crystal & symmetry & system & functional & remark & gallium-69 contact hyperfine constant [MHz] & b(⁶⁹Ga) (axial hf term, A∥ = a + 2b) [MHz] \\
\hline
zinc-blende gallium monophosphide & - & V$_\text{P}$ center, charge -2, spin 1/2, about C2 symmetry, nucleus: Ga with 3 P at 2.39 to 2.58 Å and 1 Ga at 2.73 Å, 3.25 Å from the atom with the most spin, mean of 2 alike & DD-PBE0 on HSE06 geometries & this charge is never the stable one; rough, as it's sensitive to the k-mesh; the isotropic part lacks core polarization & 358 & 9.91 \\
wurtzite gallium mononitride & - & As$_\text{N}$ center, charge +1, spin 1/2, about C1 symmetry, nucleus: Ga with 3 N at 1.90 to 1.91 Å and 1 As at 2.36 Å, 2.36 Å from the atom with the most spin & r2SCAN on HSE06 geometries & the isotropic part lacks core polarization; in a test radical the isotropic part was over 25% off the all-electron value & -90.1 & 27.7 \\
indium gallium zinc oxide & P2/m & Au$_\text{Ga}$ center, Ga and Zn ordered in rows, charge +1, spin 1/2, about Cs symmetry, nucleus: Ga with 5 O at 1.89 to 2.10 Å, 2.1 Å from the atom with the most spin & PBEsol on HSE06 geometries & the isotropic part lacks core polarization & -38.9 & -0.42 \\
zinc-blende GaAs & F-43m & Ga on As's site, charge -1, spin 1/2, about C3v symmetry, nucleus: Ga with 4 As at 2.46 Å, 6.23 Å from the atom with the most spin, mean of 3 alike & PBEsol on HSE06 geometries & the isotropic part lacks core polarization & 35.6 & 5.37 \\
β-Ga2O3 & C2/m & Mn on Ga's site, charge 0, spin 2, on the Ga site with 6 O at a mean 2.00 Å, about C1 symmetry, nucleus: Ga with 4 O at 1.81 to 1.87 Å, 3.35 Å from the atom with the most spin & PBEsol on HSE06 geometries & the isotropic part lacks core polarization & 14.3 & 0.64 \\